Simulation summary

Li7 N4 V1 (space group P-43m) was studied in DFT (r2SCAN), where its E_form equals -0.87 eV atom⁻¹.

Within DFT (r2SCAN), Sc5 Se4 (space group I4/m) is found to have an E_form of -1.51 eV atom⁻¹.

Within r2SCAN+rVV10, Cu2 Ga1 In1 S4 (space group I-42m) is found to have an E_form of -0.67 eV atom⁻¹.

Within DFT (r2SCAN), Au3 Ge1 Mg4 (space group P4/mmm) is found to have an E_form of -0.47 eV atom⁻¹.

Within r2SCAN+U, Mn1 N2 O6 (space group Pa-3) is found to have an E_form of -0.80 eV atom⁻¹. Measurements on Mn1 N2 O6 (orthorhombic) find a formation enthalpy of -576.3 kJ/mol.

Sc5 Si4 (space group Cmce) was studied in DFT (r2SCAN), where its E_form equals -0.80 eV atom⁻¹.

Mg7Hg8RhO16 (space group C2/m) was studied in r2SCANh, where its E_form equals -1.52 eV atom⁻¹.

Within DFT (r2SCAN), Cs1 P1 Pb1 S4 (space group Pnma) is found to have an E_form of -0.85 eV atom⁻¹.

Hf1 Ho1 N2 (space group P4/mmm) was studied in DFT (r2SCAN), where its E_form equals -1.94 eV atom⁻¹.

Within DFT (r2SCAN), Co6 Ge6 Ti1 (space group P6/mmm) is found to have an E_form of -0.14 eV atom⁻¹.

O5 Sr3 Ti1 (space group I4/mcm) was studied in DFT (r2SCAN), where its E_form equals -3.20 eV atom⁻¹.

Cr1 Ni1 Rh2 (space group P4/mmm) was studied in DFT (r2SCAN), where its E_form equals -0.09 eV atom⁻¹.

Within DFT (r2SCAN), N9 O1 Si5 Y3 (space group Pbcm) is found to have an E_form of -1.76 eV atom⁻¹.

Within r2SCAN+rVV10, Li2BaBi2 (space group P4/nmm) is found to have an E_form of -0.83 eV atom⁻¹.

Within HSE06+D3, As1 Cd1 O1 Pr1 (space group P4/nmm) is found to have an E_form of -1.86 eV atom⁻¹.

Si1 Ta1 (space group Cmcm) was studied in DFT (r2SCAN), where its E_form equals -0.44 eV atom⁻¹.

Al12 Sr1 (space group I4/mmm) was studied in DFT (r2SCAN), where its E_form equals -0.05 eV atom⁻¹.

Within DFT (r2SCAN), Ge3 La2 Rh1 (space group P6/mmm) is found to have an E_form of -0.97 eV atom⁻¹.

Within DFT (r2SCAN), Hf24 Mn1 Si15 (space group Imm2) is found to have an E_form of -0.78 eV atom⁻¹.

Within DFT (r2SCAN), Al11 Ti4 Zn1 (space group P4mm) is found to have an E_form of -0.42 eV atom⁻¹.

Within DFT (r2SCAN), Ca8 Nb7 O32 P1 (space group P1) (non-spin-polarized) is found to have an E_form of -2.81 eV atom⁻¹.

Within DFT (PBEsol), Ti5Si2Sb (space group I4/mcm) is found to have an E_form of -0.76 eV atom⁻¹.

Ir6 O36 Sc17 W1 (space group P1) was studied in DFT (r2SCAN), where its E_form equals -2.91 eV atom⁻¹.

Li3 Rh2 Zn4 (space group P-3m1) was studied in BEEF-vdW, where its E_form equals -0.37 eV atom⁻¹.

Within r2SCAN+rVV10, Hg3In2Se5S (space group R3) is found to have an E_form of -0.44 eV atom⁻¹.

C2 Ca1 O6 Zn1 (space group R-3) was studied in hybrid DFT (HSE06), where its E_form equals -1.93 eV atom⁻¹.

Ag1 Ba1 F1 S1 (space group P4/nmm) was studied in HSEsol, where its E_form equals -2.22 eV atom⁻¹.

Within hybrid DFT (HSE06), As1 O24 P5 Ti4 Tl2 (space group C2) is found to have an E_form of -2.46 eV atom⁻¹.

Co2 Re5 (space group R-3m) was studied in DFT (r2SCAN), where its E_form equals 0.20 eV atom⁻¹.

Within DFT (r2SCAN), B2 Os1 Ta2 (space group P4/mnc) is found to have an E_form of -0.71 eV atom⁻¹.

Within DFT (r2SCAN), La2 Ni1 O6 Os1 (space group R-3) is found to have an E_form of -2.45 eV atom⁻¹.

Al3 Cu2 Th1 (space group P6/mmm) was studied in DFT (r2SCAN), where its E_form equals -0.46 eV atom⁻¹.